Calculated properties

Task: estimate the r2SCAN+rVV10 result for the reaction GeCl2(g) + Cl* → GeCl3* (insertion in a surface bond) at a surface Si atom on Cl/Si(111) (lateral cell size 1.15 nm²).
Answer: length of the new Ge-Si bond in the product 2.61 Å and length of the new Ge-Cl bond in the product 2.15 Å